DFT results

According to r2SCAN, an In atom occupying a Hf site (InHf) in amorphous Al2HfO5 (mean over sites, Fermi level at the valence band's top, against tetragonal In and hcp Hf) (remark: the same calculation in HSE06 failed its lab check; a learned potential made the glass) has a formation energy (charge 0) of 7.43 eV, a formation energy (charge -1) of 7.89 eV, a formation energy (charge -2) of 12.32 eV and a formation energy (charge -3) of 15.59 eV.
According to r2SCAN, Cu at an interstitial site (Cu(i)) in amorphous ZrO2 (EF = E_VBM, μ_Cu = E(fcc Cu) per atom, average over sites) (remark: the same calculation in HSE06 failed its lab check; a learned potential made the glass) has a formation energy (charge +3) of -2.93 eV, a formation energy (charge +2) of -2.54 eV, a formation energy (charge +1) of -1.24 eV, a formation energy (charge 0) of 2.42 eV and a formation energy (charge -1) of 5.64 eV.
At the r2SCAN level, a vacant Zn site (VZn) in amorphous InGaZnO4 (average over sites, Fermi level at the valence band maximum (VBM), relative to hcp Zn metal) (remark: the same calculation in HSE06 failed its lab check; a learned potential made the glass) shows a formation energy (charge 0) of 4.96 eV, a formation energy (charge -1) of 5.63 eV and a formation energy (charge -2) of 6.20 eV.
According to r2SCAN, Ba on Al's site in amorphous Al2O3 (mean over sites, Fermi level at the valence band's top, against bcc Ba and fcc Al) (remark: the same calculation in HSE06 failed its lab check; a learned potential made the glass) has a formation energy (charge 0) of 4.64 eV and a formation energy (charge -1) of 5.03 eV.
According to HSE06, F on O's site in amorphous La2Si2O7 (mean over sites, Fermi level at the valence band's top, against F2 molecules and O2 molecules) (remark: this method failed its lab check; a learned potential made the glass; the carrier often lies away from the defect) has a formation energy (charge 0) of 1.01 eV and a formation energy (charge -1) of 5.52 eV.